Calculated properties

crystal, symmetry, case, functional, remark, result
Zn-Ti co-doped wurtzite AlN with 8.33% Zn and 8.33% Ti on the cation sites, -, "cell and ions relaxed to zero stress, single Al40Zn4Ti4N48 SQS cell", r2SCAN+rVV10, -, average QTAIM atomic charge of Al 2.50 e; average QTAIM atomic charge of Zn 1.10 e; average QTAIM atomic charge of Ti 2.04 e; average QTAIM atomic charge of N -2.35 e
CH3O(ads) → HCHO(ads) + H(ads) on the Ni(111) surface, -, -, rev-vdW-DF2, not checked against measurements, reaction energy with each species adsorbed separately 0.24 eV
ligand redistribution WF6(g) + AlH3(g) → WHF5(g) + AlH2F(g), -, -, PW6B95-D3(BJ)//ωB97X-D3(BJ), not checked against measurements, ΔH of reaction at 298 K -17.0 kJ/mol
nitrogen substituting for oxygen in amorphous indium zinc oxide with In:Zn = 1:2, -, "O position with first-shell Zn at 1.86, 1.90, 1.90 Å in the undefected host, EF at the CB minimum, (1/2)N2 and (1/2)O2 as energy references", HISS, "a learned potential made the glass; not checked against measurements, and a related check on crystals missed; one site in one model", ΔEf (charge +1) 5.68 eV; ΔEf (charge -1) 4.05 eV
gaseous PH(iPr)⁻, -, "singlet, anion of: hydrido(isopropyl)phosphorus", ωB97X-D3(BJ), -, P Hirshfeld charge -0.55 e; partial charge (Hirshfeld) of the lone H on central P -0.08 e; Hirshfeld (stockholder) charge of the propan-2-yl group -0.37 e
bare TiN (100) substrate, -, "surface Ti atom (bonded to 5 N, and to O of the adsorbate; 0.1 Å below the adsorbate-free surface's top heavy atom; one of 2 alike) beside reacted CF3COOH (split into C2F3O2 (on Ti) and H (on N)), areal coverage of 0.86 per square nanometer", r2SCAN ΔSCF on r2SCAN+rVV10 geometries, "its lab check passed, but had no case like this; other products may be lower", Ti 2p3/2 core-level shift with respect to the substrate line 0.22 eV; ΔBE_initial(Ti 2p3/2) vs. substrate peak 0.35 eV; final-state contribution to the Ti 2p3/2 core-level shift relative to the substrate peak -0.13 eV
gallium nitride (GaN), -, "B–N complex (B_Ga–N_i), charge 0, spin 1/2, about Cs symmetry, nucleus: B with 4 N at 1.50 to 1.65 Å, part of the defect, 1.5 Å from the atom with the most spin", HSE06, in a test radical the isotropic part was over 25% off the all-electron value, ¹¹B isotropic HFCC -18.9 MHz; dipolar hyperfine coupling T of ¹¹B (A∥ = a_iso + 2T) 2.66 MHz
bare (0001)-oriented cobalt surface, -, "Ga atom (in C4H10Ga; bonded to 2 C, and to 3 Co of the surface) of reacted GaEt3 (split into C4H10Ga (on Co) and C2H5 (on Co)), areal coverage of 1.19 per square nanometer", RPBE ΔSCF on r2SCAN+rVV10 geometries, "its lab check passed, but had no case like this; its calibration, in a metal, may not carry over; other products may be lower", BE(Ga 2p3/2) relative to the Fermi edge with single-line experimental calibration 1116.01 eV
A15 Mo3Ge, Pm-3n, -, r2SCAN + Boltzmann transport with electron-phonon scattering, this method missed its lab check, resistivity due to electron-phonon scattering at 295 K 15.2 micro-ohm cm; EMFP at 295 K (ρλ product / phonon-limited resistivity) 6.20 nm
cluster of 6 rhodium atoms on the otherwise adsorbate-free (110) face of rutile TiO2, -, "most stable configuration found, no reaction with the surface", HSE06+D3(BJ)//r2SCAN+rVV10, the same calculation in r2SCAN+rVV10 missed its lab check; depends on the slab's thickness, "energy per atom to break the cluster up completely into isolated adatoms on the surface 0.87 eV; cohesive energy per atom of the adsorbed cluster, including its bonding to the surface, vs. free atoms (positive = bound) 3.22 eV; fragmentation energy, N → 4 + 2 atoms, both fragments adsorbed 1.33 eV"
A-type La2O3, -, "N–N complex (N_O–N_O), most favourable atomic arrangement for each defect charge", HSE06, not checked against measurements, E(+2/+3) - E_VBM 2.38 eV; pressure coefficient of the (+3/+2) charge transition level with respect to the valence band edge 8 meV/GPa; rate of change with pressure of EC − ET for the (+3/+2) level -3 meV/GPa
rutile SnO2, P42/mnm, "vanadium (V, which isn't a vacancy) on Sn's site, with the pure elements as reservoirs", HSE06, a hybrid suits this metal reservoir poorly; not checked against measurements, "defect formation energy with EF halfway between the VBM and CBM -2.30 eV; thermodynamically stable charge state at EF = E_VBM + Eg/2 0.00 e; E_f(q = +1, EF = E_VBM) -3.37 eV; E_f(q = 0, EF = E_VBM) -2.30 eV; E_f(q = -1, EF = E_VBM) 0.42 eV"